We ran DFT-r2SCAN on FeV3Nb2 (P6_3/mmc, No. 194) and found that its magnitude of the V quadrupole coupling constant is 1.74 MHz, its max. NQR freq. (V) is 0.370 MHz, its principal component of the electric field gradient at the iron site is -2.30 ×10²¹ V/m² and its Fe quadrupolar asymmetry parameter η_Q is 0.00.

We ran r2SCAN+rVV10 on Cu2CeCs2Se4 (C2/m, No. 12) and found that its magnitude of the Cu quadrupole coupling constant is 6.84 MHz and its max. NQR freq. (Cu) is 3.61 MHz.

We ran r2SCAN+rVV10 on GaZnCsBr4 (P2_1/m, No. 11) and found that its magnitude of the Zn quadrupole coupling constant is 4.73 MHz, its max. NQR freq. (Zn) is 1.33 MHz, its principal component of the electric field gradient at the gallium site is -1.92 ×10²¹ V/m², its Ga quadrupolar asymmetry parameter η_Q is 0.96, its magnitude of the Ga quadrupole coupling constant is 7.95 MHz and its max. NQR freq. (Ga) is 4.54 MHz.

When Pd2ZrSc (Cmcm, No. 63) is calculated with DFT-r2SCAN, the magnitude of the Zr quadrupole coupling constant is 5.60 MHz and the max. NQR freq. (Zr) is 1.58 MHz.

We ran r2SCAN+U on Cu3(OH)2F4 (P21/c) and found that its magnitude of the H quadrupole coupling constant is 0.234 MHz and its max. NQR freq. (H) is 0.176 MHz.

We ran r2SCAN+rVV10 on CuAsBr (R-3m) and found that its magnitude of the As quadrupole coupling constant is 122 MHz, its max. NQR freq. (As) is 60.9 MHz, its principal component of the electric field gradient at the bromine site is -5.34 ×10²¹ V/m², its Br quadrupolar asymmetry parameter η_Q is 0.00, its magnitude of the Br quadrupole coupling constant is 39.8 MHz and its max. NQR freq. (Br) is 19.9 MHz.

We ran DFT-r2SCAN on Sn4CuNi3La2 (P-4m2, No. 115) and found that its magnitude of the Cu quadrupole coupling constant is 2.94 MHz and its max. NQR freq. (Cu) is 1.47 MHz.

When AlCoLa3S7 (P6_3, No. 173) is calculated with DFT-r2SCAN, the magnitude of the Co quadrupole coupling constant is 110 MHz, the max. NQR freq. (Co) is 23.6 MHz, the principal component of the electric field gradient at the aluminum site is -0.36 ×10²¹ V/m², the Al quadrupolar asymmetry parameter η_Q is 0.00, the magnitude of the Al quadrupole coupling constant is 1.26 MHz and the max. NQR freq. (Al) is 0.379 MHz.

When SnPd3Ba2 (R-3m, No. 166) is calculated with DFT-r2SCAN, the magnitude of the Pd quadrupole coupling constant is 124 MHz, the max. NQR freq. (Pd) is 36.4 MHz, the principal component of the electric field gradient at the tin site is 8.58 ×10²¹ V/m² and the Sn quadrupolar asymmetry parameter η_Q is 0.00.

When PmNaS2 (R-3m, No. 166) is calculated with DFT-r2SCAN, the magnitude of the S quadrupole coupling constant is 0.074 MHz and the max. NQR freq. (S) is 0.037 MHz.

When Cr8Fe2NiCuS16 (R3m, No. 160) is calculated with DFT-r2SCAN, the magnitude of the Ni quadrupole coupling constant is 67.1 MHz and the max. NQR freq. (Ni) is 33.6 MHz.

We ran DFT-r2SCAN on SnGaSr (P3m1, No. 156) and found that its magnitude of the Ga quadrupole coupling constant is 8.68 MHz, its max. NQR freq. (Ga) is 4.34 MHz, its principal component of the electric field gradient at the tin site is -1.91 ×10²¹ V/m² and its Sn quadrupolar asymmetry parameter η_Q is 0.00.

When InGa14Bi (Amm2) is calculated with DFT-r2SCAN, the magnitude of the Bi quadrupole coupling constant is 61.4 MHz and the max. NQR freq. (Bi) is 10.1 MHz.

We ran DFT-r2SCAN on AlGaZn (Amm2, No. 38) and found that its magnitude of the Ga quadrupole coupling constant is 15.1 MHz, its max. NQR freq. (Ga) is 7.67 MHz, its principal component of the electric field gradient at the aluminum site is 0.36 ×10²¹ V/m², its Al quadrupolar asymmetry parameter η_Q is 0.63, its magnitude of the Al quadrupole coupling constant is 1.29 MHz and its max. NQR freq. (Al) is 0.362 MHz.

When ZrTiRu (Cmcm) is calculated with DFT-r2SCAN, the magnitude of the Ti quadrupole coupling constant is 15.4 MHz, the max. NQR freq. (Ti) is 3.26 MHz, the principal component of the electric field gradient at the ruthenium site is -0.30 ×10²¹ V/m², the Ru quadrupolar asymmetry parameter η_Q is 0.12, the magnitude of the Ru quadrupole coupling constant is 3.28 MHz and the max. NQR freq. (Ru) is 0.982 MHz.

When BiSr3As (P2_1/c, No. 14) is calculated with r2SCAN+rVV10, the magnitude of the As quadrupole coupling constant is 38.9 MHz and the max. NQR freq. (As) is 21.5 MHz.